{"compound": "cubic intermetallic V2MoCr", "space_group": "Fm-3m, No. 225", "system": "manganese substituting for molybdenum, 1 in 8", "method": "GGA-PBEsol", "N(E) within ~0.4 eV of EF [states/eV per atom]": 0.913}
{"compound": "TiAg3Zn12", "space_group": "P4/mmm", "system": "In substituting for Ag (site 1 of 2), 1 in 6", "method": "r²SCAN", "ΔE_sub [eV]": 0.87}
{"compound": "(11-20)-oriented trigonal intermetallic RuCu2Al6 surface", "space_group": "P-3m1, No. 164", "system": "8.1 Å film", "method": "r2SCAN+SOC", "remark": "doubtful: it includes the strain energy of another functional's geometry", "γ_surf [J/m2]": 1.47}
{"compound": "(100)-oriented orthorhombic MgCd2SSe2 surface", "space_group": "Cmc21, No. 36", "system": "12.6 Å film", "method": "GGA-PBEsol", "γ_surf [J/m2]": 0.34}
{"compound": "orthorhombic SnPb3Se2Te2", "space_group": "Fmm2, No. 42", "method": "GGA-PBEsol", "enthalpy of formation [eV per atom]": -0.40}
{"compound": "(110)-oriented monoclinic lithium tantalum nitride Li2Ta3N5 surface", "space_group": "C2/m, No. 12", "system": "7.7 Å film", "method": "r2SCAN+D3(BJ)", "ionization energy [eV]": 2.95}
{"compound": "CsSc2F7", "space_group": "Cmmm", "system": "neutral F interstitial, 30-atom cell", "method": "HSE", "calculated maximum gap around the Fermi energy [eV]": 4.435, "calculated ε(lowest unoccupied) − ε(highest occupied) [eV]": 3.667, "total spin moment per cell [Bohr magnetons]": 1, "largest local magnetic moment (spin contribution) [Bohr magnetons]": 0.495}
{"compound": "cubic rubidium potassium mercury telluride RbKHgTe", "space_group": "F-43m, No. 216", "system": "strontium substituting for potassium, 1 in 8", "method": "PET-OMat-S (machine-learned potential)", "ΔE_sub [eV]": -0.47}